At the DD-r²SCAN level, vanadium incorporated on the La sublattice in hexagonal lanthana [P-3m1, trigonal] (net magnetization 3 μB (q = -1), 4 μB (q = -2), metastable geometry for q = -2) (remark: the host itself traps this carrier about as well) shows a transition level above valence band (-1/-2) of 5.43 eV and a transition level below conduction band (-1/-2) of 0.60 eV.
According to HSE06, the point defect Mn_Hf in zircon-type hafnium silicate (charge 0, spin 3/2, about C2v symmetry, nucleus: O with 1 Si at 1.65 Å, 1 Mn at 1.92 Å and 1 Hf at 2.37 Å, 1.92 Å from the atom with the most spin, mean of 2 alike) has a principal ¹⁷O hyperfine value (smallest in size) of 1.14 MHz, a principal ¹⁷O hyperfine value (middle in size) of -1.94 MHz, a principal ¹⁷O hyperfine value (largest in size) of 9.16 MHz and a core-polarization part of the isotropic ¹⁷O hyperfine coupling of -0.62 MHz.
At the PBE0-D3(BJ) on r²SCAN+rVV10 geometries level, the reaction Si-N + H2 → Si-H + H-N of one molecule with one Si-N bond in a-SiCN:H with 21 at.% H (modeled as Si46N32C26H28) (lowest located in a site search for this bond type) (remark: barely checked against measurements; the glass is a bond-switching model; this glass's gap and easiest reactions may be those of defects; probably about 0.2 eV too low, to judge by coupled cluster on molecules) shows a transition-state energy (relative to the free gas and the empty glass) of 0.99 eV.
At the HSE06 on r²SCAN geometries level, Zn2SnO4 (P4122) with Sb on 12.5% of the Sn sites (1.5×10²¹ cm⁻³) (periodic array of neutral dopants, at the undoped r2SCAN lattice, no spin-orbit coupling) (remark: this method missed its lab check) shows a calculated change in the band gap (undoped host with as many electrons in jellium) of -0.165 eV, a rise of the absorption edge (undoped host with as many electrons in jellium) of 1.274 eV, an optical effective mass (undoped host with as many electrons in jellium) of 0.440 m_e and a unscreened plasma energy (undoped host with as many electrons in jellium) of 2.20 eV.
At the r²SCAN+rVV10//rev-vdW-DF2 level, the bond-breaking step CH3CH2OH* → CH3CH2O* + hydrogen adatom on ruthenium (0001) with a preadsorbed PF3 density of 2.9 nm⁻² (simulation cell of 1.02 nm² in the surface plane) (remark: the same calculation in rev-vdW-DF2 missed its lab check on clean surfaces' barriers) shows an activation barrier from the adsorbed reactant of 0.91 eV, a reverse activation barrier from the separately adsorbed products of 1.55 eV and an energy of the transition state less that on the clean surface, both relative to the gas of -0.03 eV.
According to optB88-vdW on rev-vdW-DF2 geometries, an ordered monolayer of the phosphonic acid C12H27O3P (R-PO(OH)2 → RPO3* + H2, R = dodecyl) on pristine Al(111) (4.15 molecules per square nanometre, with 2 in the computational cell) (remark: not checked against measurements; a thicker slab binds a little more weakly) has a reaction energy per molecule (from the uncoated surface and the gas, negative if favourable) of -4.74 eV.
According to r²SCAN, a freestanding nanowire (growth direction [111], diameter 0.94 nm) of osmium monosilicide [Pm-3m, cubic] (Os14Si14 per period, 28 atoms in total) has a share of the bulk's bonds lost in the ideal cut (bonds of up to 3.05 Å) of 27 % and a share of undercoordinated atoms in the ideal cut of 71 %.
According to PBEsol on r²SCAN geometries, Li-for-Ti substitution in amorphous Ti38B25N37 (unweighted average over sites) (remark: not checked against measurements; a learned potential made the glass) has a substitution energy (against bulk Li and bulk Ti) of 1.52 eV.
At the r²SCAN level, O_i close to the Ge(001)–HfO2 boundary (5.9 Å into the amorphous HfO2 from interface 1, the upper (001) face of Ge against HfO2, bonded to 3 Hf + 1 O at charge 0, bonded to 3 Hf at charge -2) (remark: one site in one model; one charge is only metastable; includes a wider rearrangement of the stack; the defect moves or rebonds away from this site; its depth differs with its charge; the same calculation in HSE06 missed its lab check) shows a transition level above valence band of Ge (0/-2) of -0.38 eV and a transition level above valence band of Ge (-1/-2) of -1.01 eV.
At the RPBE ΔSCF on r²SCAN+rVV10 geometries level, a C atom (bonded to 2 H, N and C) of intact adsorbed HNEtMe on pristine Cu(111) (surface coverage 1.14 nm⁻²) (remark: not checked against measurements; the hole is probably overscreened in this small cell) shows a core-level C 1s binding-energy shift (relative to C bonded to 2 H, N and C in gaseous HNEtMe, after adding the adsorbate-free surface's work function) of -0.70 eV.
At the harmonic transition-state theory on RPBE//rev-vdW-DF2 level, the conversion of adsorbed 1,3-cyclohexadiene into cyclo[CH2CHCHCHCHCH]* and H* on Mo(110) precovered with 10.7 O/nm² (1.12 nm² cell, chd: 1,3-cyclohexadiene) (remark: the layer has a lower arrangement that the search missed; the layer rearranges into a higher form than its reference, and a lower one may exist; any barrier to entering the layer is left out; may be too fast, as any rise to the separated fragments isn't counted) shows a log10 of the reaction probability per collision from the gas (300 °C, if the layer doesn't block it) of -7.8.
According to DD-PBE0 on HSE06 geometries, the (Li_Ga + Hf_Ga) complex in β-gallium(III) oxide [C2/m, monoclinic] (charge 0, spin 1/2, on the Ga site with 6 O at a mean 2.00 Å and the Ga site with 6 O at a mean 2.00 Å, about C1 symmetry, nucleus: Hf with 6 O at 1.93 to 2.23 Å, part of the defect, 4.73 Å from the atom with the most spin) has a net spin on the atom (in its Voronoi cell) of 0.000 electrons.
According to BEEF-vdW on rev-vdW-DF2 geometries, an ordered monolayer of the phosphonic acid C4H11O3P (R-PO(OH)2 → RPO3* + H2, R = butyl) on bare Rh(111) (4.02 molecules per nm², 1 per cell) (remark: this kind of calculation missed its lab check; such changes were mostly too negative) has a change in work function on coating of -0.81 eV.
At the ωB97M-V/SMD//B3LYP-D4 level, TS1 for H3O⁺ acid hydrolysis of the In-P bond in In(OH)2(H2O)-PH2, an InP cluster model, in water (6 further explicit waters, etchant at 1 mol/L, hydrolysis; at this point: H transfer) shows a In-P Wiberg bond order (bond to the leaving group) of 0.73, an intrinsic atomic orbital charge on the central In of 1.42 e and an intrinsic atomic orbital charge on the leaving P of -0.03 e.
At the PBEsol on r²SCAN geometries level, Zr-for-Ta substitution in amorphous Ta40W35Si25 (unweighted average over sites) (remark: not checked against measurements; a learned potential made the glass; only 2 sites gave a value; sites were chosen for an easy hop of the host's atom) shows a binding energy to a neighbouring Ta vacancy (positive if they attract) of 0.42 eV, a barrier to hop into a neighbouring Ta vacancy of 0.52 eV and an activation energy of the vacancy hop relative to Ta's own (barrier difference less binding) of -0.77 eV.
At the HSE06 on r²SCAN geometries level, an O atom (bonded to 3 Ga; 2.64 Å from the defect) at interstitial H (charge -1; as H on metal; nearest metals Ga at 1.8 Å, In at 1.9 Å, Ga at 2.2 Å, Ga at 3.2 Å and Ga at 3.3 Å) in amorphous 1:4:1 indium-gallium-zinc oxide (remark: such values missed their lab check; a learned potential made the glass; usually not the lowest form at this charge; includes a lasting rearrangement of the glass) shows a quadrupole coupling C_Q of ¹⁷O of 6.18 MHz.
According to ωB97M-V/C-PCM//B3LYP-D4, the breaking of the Si-O bond in a cluster model of SiO2, Si(OH)F2-OSiH3, on reaction with HF in the aqueous phase (no additional explicit waters, 1 M etchant, associative pathway) (remark: this method missed its lab check; in ωB97M-V/SMD it lies below a neighboring minimum, so is no barrier from that side) has a Gibbs energy of the third transition state relative to the separated reactants (Si-O breaks, 25 °C) of 18.6 kJ/mol.
According to r²SCAN+rVV10, perovskite KTaO3 with 4 Na for K in 8 formula units (one quasi-random cell, stress-free, space group Pmm2) (remark: not checked against measurements; functionals give different space groups) has a mean bond length of K of 2.791 Å, a shortest bond of K of 2.670 Å, an effective coordination number of K of 11.6, a largest displacement of K from its ideal site of 0.00 Å, a mean bond length of Na of 2.728 Å and a shortest bond of Na of 2.579 Å.
According to RPBE on r²SCAN geometries, Cd migration by the vacancy mechanism in WSi2 [I4/mmm] (on Si's site, paired with a vacancy of Si) (remark: not checked against measurements; activation energies built on it missed their lab check) has a migration barrier (within the (001) plane) of 0.79 eV, a upper bound on the migration barrier (in all three dimensions) of 1.53 eV and a top of the highest hop in which the guest moves (above the lowest guest-vacancy pair) of 0.45 eV.
At the HISS level, the (H_i + S_As) complex in zinc-blende gallium arsenide [F-43m, cubic] (net magnetization 0 μB (q = +2), 1 μB (q = +1), metastable geometry for q = +1) (remark: one charge is never the lowest (negative U); the pair isn't bound at some charges; from an extrapolated curve; such barriers missed their lab check, and real ones can be far lower) shows a classical capture barrier from the configuration-coordinate curves (electron capture at charge +2) of 0.06 eV.
According to HSE06 on r²SCAN+rVV10 geometries, magnesium- and tantalum-codoped Hf0.5Zr0.5O2, space group Pbcn (No. 60), cation-site fractions 6.25% Mg and 12.5% Ta (zero stress, one Hf13Zr13Ta4Mg2O64 special quasirandom structure (SQS)) (remark: not checked against measurements) has a calculated band gap (counting any defect levels) of 5.35 eV.
At the r²SCAN level, In2O3:Se (Ia-3, [Se] = 9.5×10²⁰ cm⁻³, 2.08% of O sites) (non-SOC calculation, ordered array of neutral impurities, host at its undoped r2SCAN lattice constants) (remark: not checked against measurements) shows a shift of the valence band edge on doping (aligned at the host's cores) of -0.023 eV, a spectral weight kept by the valence band edge of 91 %, a share of the valence band edge on Se of 0.6 %, a shift of the conduction band edge on doping (aligned at the host's cores) of 0.085 eV, a spectral weight kept by the conduction band edge of 97 % and a share of the conduction band edge on Se of 1.3 %.
According to ωB97X-D3(BJ), the gas-phase TS for protolytic formation of SiI4 from SiClI3 and HI with release of HCl (singlet PES) has a magnitude of the imaginary frequency of 390 cm-1 and a total Hirshfeld charge on the first reactant's atoms of 0.04 e.
According to r²SCAN+rVV10//rev-vdW-DF2, the reaction Ir(hfac)(CO)2* → Ir(CF3C(O)CC(CF3)O)(CO)2* + H* on Ir(111) precovered with 6.2 CH3 per nm² (1.61 nm² cell, hfac: hexafluoroacetylacetonate) (remark: the same calculation in rev-vdW-DF2 missed its lab check on clean surfaces' barriers; the barrier may be too high, as the path starts above the reactants' lowest state) has an activation barrier from the adsorbed reactant of 1.90 eV, an energy of the transition state relative to the gas-phase reactant of -0.54 eV and an energy of the transition state less that on the clean surface, both relative to the gas of 2.02 eV.
According to r²SCAN, Ga on Hf's site near the interface of amorphous HfO2 on amorphous InGa3Zn2O8 (5.8 Å into the amorphous HfO2 from interface 2, at a site bonded to 7 O) (remark: one site in one model; includes a wider rearrangement of the stack; involves a charge at which the stack's own anions bond to each other; the same calculation in HSE06 missed its lab check) has an effective correlation energy U (charge 0) of -1.12 eV.
At the harmonic transition-state theory on rev-vdW-DF2 level, the reaction Mo(C6H6)2* → Mo(cyclo[CCHCHCHCHCH])(C6H6)* + H* on Si-terminated tetragonal MoSi2(112) precovered with 6.1 Cl per nm² (simulation cell of 1.65 nm² in the surface plane) (remark: this method missed its lab check on clean surfaces' barriers; the surface itself rearranges; includes a transfer of charge that depends on the cell, and is probably overstated; the layer rearranges into a higher form than its reference, and a lower one may exist; the search may have missed a lower arrangement of the layer; may include a further rebuilding of the surface; only an estimate, as no saddle converged; may be too fast, as any rise to the separated fragments isn't counted) shows a log10 of the forward rate constant in s⁻¹ (200 °C) of -2.1, a log10 of the forward rate constant in s⁻¹ (300 °C) of 0.2 and a log10 of the forward rate constant in s⁻¹ (400 °C) of 1.9.
At the r²SCAN+rVV10 level, an S vacancy near the interface of amorphous HfO2 on monolayer WS2 (1.5 Å into the monolayer WS2 from interface 2, total charge +1, reaction: H in the S vacancy → the vacancy + H on a nearby anion) (remark: one path at one site in one model; the products have a lower arrangement; only H's modes are counted; not checked against measurements) shows a zero-point correction to the forward barrier (with hydrogen) of 0.006 eV, a zero-point correction to the forward barrier (with deuterium) of 0.004 eV, a zero-point correction to the reverse barrier (with hydrogen) of -0.118 eV, a zero-point correction to the reverse barrier (with deuterium) of -0.084 eV, a zero-point correction to the reaction energy (with hydrogen) of 0.124 eV and a zero-point correction to the reaction energy (with deuterium) of 0.088 eV.
According to HISS + one-dimensional multiphonon theory with HSE06 coupling, the (H_i + P_N) complex in α-gallium nitride (net magnetization 1 μB (q = 0), 0 μB (q = -1), metastable geometry for q = -1) (remark: one charge is never the lowest (negative U); other routes probably dominate; depends on where the coupling is taken; such values missed their lab check badly, and real capture can be far faster) has a direct multiphonon capture cross-section at 300 K (hole capture at charge -1) of 4.4e-22 cm².
At the r²SCAN level, an O atom (bonded to 2 In and 1 Ga; 2.52 Å from the defect) at interstitial H (charge +1; as a hydroxyl; nearest metals Ga at 2.6 Å, In at 2.7 Å, In at 2.8 Å, In at 2.8 Å and Ga at 3.1 Å) in amorphous In-Ga oxide (In:Ga = 2:1) (remark: not checked against measurements; a learned potential made the glass; without the cell's charged background, about 0.2 eV higher per unit of positive charge; with the core hole its sign may differ) shows an initial-state O 1s binding-energy shift (relative to its element's mean in the defect-free film) of -0.07 eV and an initial-state O 1s binding-energy shift (relative to the same atom without the defect) of 0.19 eV.
According to r²SCAN+rVV10//rev-vdW-DF2, the MoI4* → MoI3* + I* step on Si-terminated Mo3Si(110) at a CH3 precoverage of 7.4 nm⁻² (simulation cell of 1.35 nm² in the surface plane) (remark: the same calculation in rev-vdW-DF2 missed its lab check on clean surfaces' barriers; the layer has a lower arrangement that the search missed; the layer rearranges into a higher form than its reference, and a lower one may exist; only an estimate, as no saddle converged) has an activation barrier from the adsorbed reactant of 0.34 eV.
At the r²SCAN level, interstitial H near the interface of SiO2 on relaxed Si0.25Ge0.75(001) (z = 1.8 Å into Si0.25Ge0.75 from interface 2, at charge +1 1 Ge and 1 Si neighbours, at charge -1 1 Si neighbours) (remark: one site in one model; a metastable level in HSE06; the same calculation in HSE06 missed its lab check) shows a transition level above valence band of Si0.25Ge0.75 (+1/0) of 0.01 eV.
According to optB86b-vdW on r²SCAN geometries, Bi diffusion by exchange with a vacancy in silver [Fm-3m, cubic] (occupying the Ag lattice site, associated with a missing Ag atom) (remark: not checked against measurements) has a migration barrier (in all three dimensions) of 0.67 eV, a top of the highest hop in which the guest moves (above the lowest guest-vacancy pair) of 0.43 eV and a solute-vacancy binding energy (positive if they attract) of 0.22 eV.